Computed values

MS-PBEl gives Au2CuAgIn4Te8 (Amm2) a ΔE_mix vs. I-42m AuCuIn₂Te₄ and I-42m AuAgIn₂Te₄ of 2.576 meV/atom.